Simulation summary

Ru2TiGe (Fm-3m), (110) face, 10.6 Å film
functional: PBEsol
surface energy σ: 2.50 J/m2

GaAuMg6 (I4/mmm), (100) face, 7.4 Å film
functional: r²SCAN
surface energy σ: 0.68 J/m2

GaAlPAs (P3m1), (11-20) surface, 3.9 Å film
functional: r²SCAN
surface energy σ: 0.66 J/m2

V5Sb4 (I4/m), (110) face, 6.9 Å film
functional: r²SCAN
surface energy σ: 0.50 J/m2

Bi2GaZr3Hf3 (P-62m), (10-10) face, 6.6 Å film
functional: PET-MAD-S 1.6 (machine-learned potential)
surface energy σ: 1.44 J/m2

Sn2AuLi2 (I4_1/amd), (001) face, 14.7 Å film
functional: r²SCAN
surface energy σ: 0.98 J/m2

Al6CuRh5 (Immm), (001) face, 19.1 Å film
functional: vdW-DF3-opt1
remark: doubtful: it includes the strain energy of another functional's geometry
surface energy σ: 1.78 J/m2

Sn (Pa-3), (110) face, 6.4 Å film
functional: LDA
remark: doubtful: it includes the strain energy of another functional's geometry
surface energy σ: 0.43 J/m2
observed: Sn (I41/amd): mean surface energy 0.673 J/m² (at melting point, in vacuum, zero creep)

NiPt3Ta (C2/c), (110) face, 8.5 Å film
functional: r²SCAN
surface energy σ: 2.36 J/m2

L12 InAg3, (311) face, 7.5 Å film
functional: PET-OMat-S (machine-learned potential)
surface energy σ: 0.73 J/m2

ordered AlAs0.4Sb0.6 (Cm), (010) face, 8.4 Å film
functional: r²SCAN
surface energy σ: 0.67 J/m2

PtCoLa2Ge4 (Amm2), (010) face, 10.7 Å film
functional: r²SCAN
surface energy σ: 1.30 J/m2

ScYAs (P4/nmm), (100) face, 8.1 Å film
functional: r²SCAN
surface energy σ: 1.26 J/m2

hcp Al (P63/mmc), (10-11) surface, 10.9 Å film
functional: BLYP
remark: doubtful: it includes the strain energy of another functional's geometry
surface energy σ: 0.36 J/m2
observed: Al (fcc, Fm-3m): mean surface energy 1.1 J/m²

Al2Ni2Y (I4/mmm), (100) face, 7.9 Å film
functional: vdW-DF3-opt1
remark: doubtful: it includes the strain energy of another functional's geometry
surface energy σ: 1.73 J/m2

monoclinic double perovskite NbScSr2O6, (010) face, 5.7 Å film
functional: optPBE-vdW
remark: doubtful: it includes the strain energy of another functional's geometry
surface energy σ: 1.24 J/m2